Calculated properties

Calculations on C_i in α-Al2O3 (net spin moment: 0 μB for charge +4, 1 μB for charge +3, metastable defect configuration for charge +3) with HISS (remark: the same atoms are lower as another defect; an unsure charge correction; such values missed their lab check) yield a vertical photoionization energy (electron release from charge +3) of 4.93 eV and a vertical emission energy if radiative (hole capture at charge +3) of 4.51 eV.

Calculations on the reaction C2H2* → 2 CH* on Ir(111) precovered with 7.8 CH per nm² (simulation cell of 1.03 nm² in the surface plane) with harmonic transition-state theory on rev-vdW-DF2 (remark: this method missed its lab check on clean surfaces' barriers; the barrier may be too high, as the path starts above the reactants' lowest state) yield a log10 of the forward rate constant in s⁻¹ (200 °C) of 0.7, a log10 of the forward rate constant in s⁻¹ (300 °C) of 2.9, a log10 of the forward rate constant in s⁻¹ (400 °C) of 4.4 and a log10 of the backward rate constant in s⁻¹ (300 °C, per site at unit coverages) of 1.5.

Calculations on Ti on Zr's site in monoclinic ZrO2 (P21/c) (charge +2, spin 1, about C1 symmetry) with r2SCAN on HSE06 geometries (remark: a lower, rearranged state exists) yield a net spin on all the O atoms of 2.12 electrons, a net spin on all the Ti atoms of -0.06 electrons and a net spin on all the Zr atoms of -0.06 electrons.

Calculations on complex formation in water (C5H7NO4²⁻ + [Al(H2O)6]³⁺ ⇌ [Al(C5H8NO4)(OH)(H2O)4]⁺ + H2O) (ligand, in any protonation state: L-glutamate) with LC-ωPBE-D3(BJ)/SMD//B3LYP-D4 with no outer waters (remark: the same calculation in ωB97M-V/SMD missed its lab check; the method's mean absolute error on like measurements is 8.8 log units) yield a log10 of the binding constant at 25 °C of 27.6.

With r2SCAN+rVV10, we obtain for P21/c-phase ZrO2 with 6.25% of cation sites Gd, 6.25% of cation sites Ga and 3.12% of O sites vacant to compensate charge (relaxed lattice parameters and positions (zero stress), one Zr28Gd2Ga2O62 SQS, no configurational averaging) a density of 5.900 g/cm³ and an effective polar phonon frequency of 328 cm-1.

Calculations on a Si dangling bond (backed by two O and one Ge) near the interface of SiO2 on Ge(001) (1.1 Å into the amorphous SiO2 from interface 2, total charge 0, reaction: Si• + H2O → Si-OH + H) with RPBE (remark: one path at one site in one model; the released atom ends up bonded, not free; more than one step, with one saddle converged; not checked against measurements) yield an energy of the transition state relative to the neutral dangling bond alone and H2O in the gas of 0.76 eV.

With RPBE//rev-vdW-DF2, we obtain for Al(CH2CHCH2)(C2H5)2 adsorbed on Al/Rh-terminated RhAl(110) (remark: the same calculation in rev-vdW-DF2 missed its lab check) an adsorption energy (negative if bound) of -0.56 eV and a formation energy (against Al(s), CH4(g) and H2(g)) of 6.38 eV.

Calculations on a C atom (in C5O5W; bonded to O and W, and to 3 W of the surface; one of 2 alike) of the adsorbed product of the step W(CO)6 → W(CO)5* + CO* on bare W(110) (coverage 0.88 per nm²) with r2SCAN on r2SCAN+rVV10 geometries (remark: the product may have lower forms) yield a Bader charge of C (ground state) of -0.38 e, a Bader charge of C (with the core hole, counting its charge) of -0.84 e, an adsorbate's gain of Bader electrons with the core hole (which overstates the charge transfer) of 1.05 and a range of the initial-state C 1s shifts over the like atoms (highest less lowest) of 0.31 eV.